DFT results

PBEsol run on B2 NiAl, uniaxial strain ε = -2% along [110] finished: density of states within about 0.2 eV of the Fermi level = 0.414 states/eV per atom, mean Fermi velocity = 6.980 10⁵ m/s, energy relative to the unstrained cell = 3.754 meV/atom, uniaxial stress, positive in tension = -4.835 GPa
r2SCAN run on Cd2 Ni3 Si1 (R-3m), cell parameters taken from Mg2Ni3Si finished: density of states within about 0.2 eV of the Fermi level = 0.379 states/eV per atom
HSE12s run on Ta (Im-3m), +6.75% [110]/[001] shear strain finished: density of states within about 0.2 eV of the Fermi level = 1.167 states/eV per atom, mean Fermi velocity = 6.467 10⁵ m/s
revTPSS run on Ga1 O2 S1 Zr4 (P-6m2), cell parameters taken from Zr4GaN2S finished: density of states within about 0.2 eV of the Fermi level = 0.850 states/eV per atom